DFT results

cubic VHfF6 in Fm-3m by PBEsol+DMFT => maximum long-time d-shell magnetic moment in the paramagnetic phase 2.958 Bohr magnetons, largest instantaneous d-shell magnetic moment 2.985 Bohr magnetons